Calculated properties

optB88-vdW run on orthorhombic intermetallic TiRu2PtAl2 (Cmmm) (remark: doubtful: it includes the strain energy of another functional's geometry) finished: formation energy = -0.87 eV per atom
PBEsol+D3(BJ) run on orthorhombic indium gallium telluride (InGaTe3) (Cmc21) (remark: doubtful: it includes the strain energy of another functional's geometry) finished: formation energy = -0.20 eV per atom
optB88-vdW run on rhombohedral Al5Bi2AsSb2 (R3m) (remark: doubtful: it includes the strain energy of another functional's geometry) finished: formation energy = -0.20 eV per atom
PET-OMat-S (machine-learned potential) run on Cu2PS4 (I-42m) finished: formation energy = -0.25 eV per atom